Calculated properties

According to PBEsol+D3, tetragonal Mg$_2$SnSiN$_4$ in I-4, tetragonal (-4.5% (001) biaxial strain, out-of-plane dimension fixed) has a strain-induced change in total energy of 54.71 meV atom⁻¹ and a mean in-plane stress (negative in compression) of -17.47 GPa.
At the PET-OMAD-S (machine-learned potential) level, tetragonal YPd$_5$Se in P4/mmm, tetragonal (+1.5% uniaxial strain parallel to [001]) shows a strain-induced change in total energy of 1.518 meV atom⁻¹ and a uniaxial stress σ (positive in tension) of 1.950 GPa.